[DFT (r2SCAN)] trigonal HfO₉Sr₃Ti₂ [P3̄m1, no. 164] (remark: has imaginary modes): largest imaginary phonon frequency = -115 1/cm, high-frequency edge of the phonon DOS = 864 1/cm
[r2SCAN+rVV10] Sb8S9 [R-3m] (remark: has imaginary modes): largest imaginary phonon frequency = -73 1/cm
[DFT (r2SCAN)] hexagonal AuNa₅P₂ [P6₃/mmc, no. 194] (remark: has imaginary modes): largest imaginary phonon frequency = -29 1/cm, high-frequency edge of the phonon DOS = 353 1/cm
[r2SCAN+rVV10] AgAlTeS [I212121] (remark: has imaginary modes): largest imaginary phonon frequency = -12 1/cm, high-frequency edge of the phonon DOS = 455 1/cm, highest LO phonon frequency at Γ = 455 1/cm
[DFT (r2SCAN)] rhombohedral Ba₂S₆TiZr [R3̄m, no. 166] (remark: has imaginary modes): largest imaginary phonon frequency = -76 1/cm
[DFT (r2SCAN)] orthorhombic lanthanum yttrium oxide [Imma, no. 74] (remark: has imaginary modes): largest imaginary phonon frequency = -104 1/cm, high-frequency edge of the phonon DOS = 652 1/cm
[DFT (r2SCAN)] orthorhombic CuO₄Y₂ [Cmce, no. 64] (remark: has imaginary modes): largest imaginary phonon frequency = -25 1/cm, high-frequency edge of the phonon DOS = 622 1/cm
[DFT (r2SCAN)] monoclinic Mg₂O₅S [C2/m, no. 12] (remark: has imaginary modes): largest imaginary phonon frequency = -83 1/cm, high-frequency edge of the phonon DOS = 1313 1/cm, highest LO phonon frequency at Γ = 1311 1/cm
[r2SCAN+U] tetragonal LaMoO₄ [P4/nbm, no. 125] (remark: has imaginary modes): largest imaginary phonon frequency = -75 1/cm, high-frequency edge of the phonon DOS = 850 1/cm, highest LO phonon frequency at Γ = 846 1/cm
[r2SCAN+U] ErFe3(BO3)4 [R32] (remark: has imaginary modes): largest imaginary phonon frequency = -30 1/cm, high-frequency edge of the phonon DOS = 1415 1/cm, highest LO phonon frequency at Γ = 1401 1/cm
[DFT (r2SCAN)] monoclinic CaF₁₀Ti₂ [C2, no. 5] (remark: has imaginary modes): largest imaginary phonon frequency = -21 1/cm, high-frequency edge of the phonon DOS = 796 1/cm, highest LO phonon frequency at Γ = 796 1/cm
[DFT (r2SCAN)] trigonal BaGeMoO₆ [P312, no. 149] (remark: has imaginary modes): largest imaginary phonon frequency = -50 1/cm, high-frequency edge of the phonon DOS = 776 1/cm